First-principles data

Si solute at the (10-12)[1-210] symmetrical tilt grain boundary in hcp Ru, Ru substitutional site, 1.9 Å off the boundary plane, 1 solute/0.69 nm²
functional: r²SCAN
remark: this method missed its lab check
segregation energy from a substitutional site in bulk Ru (negative if bound): -0.39 eV